Pb₃Se₂Te (space group P3̄m1) by DFT (LDA) => formation enthalpy -0.47 eV atom⁻¹
La₆Te₄SO (space group C2/m) by MACE-MPA-0 (machine-learned potential) => formation enthalpy -1.84 eV atom⁻¹